Simulation summary

compound, space group, functional, formation energy [eV/atom]
Mn2GeO4, Pnma, r²SCAN+U, -2.01
ZnInAlS4, R3m, r²SCAN+rVV10, -0.94
Ti2CuGe4, Cmcm, r²SCAN, -0.37
GeIBr, P-3m1, HSE06+D3, -0.43
NiGa5, I4/mcm, r²SCAN, -0.15
Zr2CuGe4, Cmcm, r²SCAN, -0.56
BiSb2Te3, P-3m1, HSE06+D3, -0.15
BaLaAlO4, P2_12_12_1, r²SCAN, -3.41